First-principles data

1. PrTaO₄ (space group P2₁/c, no. 14): r2SCAN (remark: without LO-TO splitting) highest Γ-point phonon frequency 861 cm^-1
2. ordered W₀.₅Mo₀.₅Se₂ (space group Cmm2, no. 35): r²SCAN+rVV10 (remark: without LO-TO splitting) highest Γ-point phonon frequency 341 cm^-1